Task: estimate the SCAN+rVV10 result for ZrAuSn intermetallic in P63/mmc (remark: doubtful: it includes the strain energy of another functional's geometry).
Answer: ΔE (vs. Pnma phase) 32.81 meV atom⁻¹